Within PBEsol ΔSCF on r2SCAN+rVV10 geometries, a surface O atom (bonded to 2 Ga, and to Si of the adsorbate; level with the adsorbate-free surface's top heavy atom; one of 2 alike) beside reacted SiH2Cl2 (split into SiH2 (on O) and 2 × Cl (on Ga)) on bare (010)-oriented β-Ga₂O₃ surface (coverage 0.73 per nm²) (remark: its lab check passed, but had no case like this; the surface is metastable, as it has a lower form; other products may be lower) is found to have an O 1s binding energy (referenced to the vacuum level of the adsorbate-free surface, calibrated to one measured line) of 537.82 eV and a ΔEB(O 1s) relative to the substrate line of 1.40 eV.

Within RPBE ΔSCF on r2SCAN+rVV10 geometries, an O atom (in C4H10AlO; bonded to C and Al, and to Ti of the surface) of the adsorbed product of the step AlMe2(OiPr) → AlMe(OiPr)* + Me* on bare TiN(100) (coverage 0.86 per nm²) (remark: its lab check passed, but had no case like this; the program warned about the relaxation's electronic state; the product may have lower forms; the hole is probably overscreened in this small cell) is found to have an O 1s binding energy (referenced to the Fermi level, calibrated to one measured line) of 532.38 eV.

Within PBEsol ΔSCF on r2SCAN+rVV10 geometries, a surface O atom (bonded to 3 Zr, and to B of the adsorbate; 0.9 Å below the adsorbate-free surface's top heavy atom) beside intact adsorbed BF3 on hydroxylated m-ZrO₂(1̄11) at a bridging OH coverage of 4.5 nm⁻² (coverage 0.75 per nm²) (remark: its lab check passed, but had no case like this; a bond of the surface opens) is found to have an O 1s binding energy (referenced to the vacuum level of the adsorbate-free surface, calibrated to one measured line) of 536.15 eV and a ΔEB(O 1s) relative to the substrate line of 1.32 eV.

An O atom (bonded to O and Si of the surface) of adsorbed atomic O on α-quartz SiO₂(101̄0) carrying 7.6 nm⁻² of vicinal silanols (coverage 0.76 per nm²) was studied in HSE06 ΔSCF on r2SCAN+rVV10 geometries (remark: its lab check passed, but had no case like this; at best metastable, as a reacted form is lower; a bond of the surface opens; less sure, as electrons probably drifted into a level that the hole pulls down), where its O 1s binding energy (referenced to the vacuum level of the adsorbate-free surface, calibrated to one measured line) equals 539.32 eV and its ΔEB(O 1s) relative to the substrate line equals 1.23 eV.

A surface O atom (bonded to H and 2 Hf; donating an H bond to Br; 0.2 Å below the adsorbate-free surface's top heavy atom) beside reacted HBr (split into Br (on Hf) and H (on O)) on hydroxylated m-HfO₂(001) at a bridging OH coverage of 7.6 nm⁻² (coverage 0.95 per nm²) was studied in PBEsol ΔSCF on r2SCAN+rVV10 geometries (remark: its lab check passed, but had no case like this; other products may be lower), where its O 1s binding energy (referenced to the vacuum level of the adsorbate-free surface, calibrated to one measured line) equals 536.78 eV and its ΔEB(O 1s) relative to the substrate line equals 1.38 eV.

An O atom (in a molecule with no bond to the surface; bonded to C and Hf; one of 4 alike) of intact adsorbed Hf(OtBu)4 on hydroxyl-covered (0001) face of alpha-Al₂O₃ bearing 15.3 bridged OH groups per square nanometre (coverage 0.73 per nm²) was studied in r2SCAN ΔSCF on r2SCAN+rVV10 geometries (remark: its lab check passed, but had no case like this), where its O 1s binding energy (referenced to the vacuum level of the adsorbate-free surface, calibrated to one measured line) equals 535.65 eV, its ΔEB(O 1s) relative to the substrate line equals 1.41 eV, its ΔBE_initial(O 1s) vs. substrate peak equals 1.40 eV and its final-state (screening) contribution to the O 1s binding energy shift from the substrate line equals 0.01 eV.

Within PBEsol ΔSCF on r2SCAN+rVV10 geometries, an O atom (in C5H7CuO2; bonded to C and Cu) of the adsorbed product of the step Cu(acac)2 → Cu(acac)* + acac* on bare Al(111) slab (coverage 0.91 per nm²) (remark: its lab check passed, but had no case like this; the product may have lower forms) is found to have an O 1s binding energy (referenced to the Fermi level, calibrated to one measured line) of 531.62 eV.

A surface O atom (bonded to 2 Ti, and to Mo of the adsorbate; 0.1 Å above the adsorbate-free surface's top heavy atom) beside reacted MoO2Cl2 (split into ClMoO2 (on O and Ti) and Cl (on Ti)) on bare r-TiO₂(110) (rutile phase) (coverage 0.87 per nm²) was studied in r2SCAN ΔSCF on r2SCAN+rVV10 geometries (remark: its lab check passed, but had no case like this; other products may be lower), where its O 1s binding energy (referenced to the vacuum level of the adsorbate-free surface, calibrated to one measured line) equals 536.99 eV, its ΔEB(O 1s) relative to the substrate line equals 0.93 eV, its ΔBE_initial(O 1s) vs. substrate peak equals 0.63 eV and its final-state (screening) contribution to the O 1s binding energy shift from the substrate line equals 0.30 eV.

An O atom (bonded to C and Al) of intact adsorbed Al(OMe)3 on bare Cu(111) slab (coverage 1.14 per nm²) was studied in r2SCAN ΔSCF on r2SCAN+rVV10 geometries (remark: its lab check passed, but had no case like this), where its O 1s binding energy (referenced to the Fermi level, calibrated to one measured line) equals 530.82 eV.

Within r2SCAN ΔSCF on r2SCAN+rVV10 geometries, a surface O atom (bonded to 4 Zn; 1.7 Å below the adsorbate-free surface's top heavy atom) beside reacted hexafluoroacetylacetone (enol) (split into C5HF6O2 (on Zn) and H (on O)) on fluorinated wurtzite ZnO(10-10), with 11.9 F per nm² (coverage 0.75 per nm²) (remark: its lab check passed, but had no case like this; the surface is metastable, as it has a lower form; other products may be lower) is found to have an O 1s binding energy (referenced to the vacuum level of the adsorbate-free surface, calibrated to one measured line) of 536.94 eV, a ΔEB(O 1s) relative to the substrate line of -0.23 eV, a ΔBE_initial(O 1s) vs. substrate peak of -0.45 eV and a final-state (screening) contribution to the O 1s binding energy shift from the substrate line of 0.22 eV.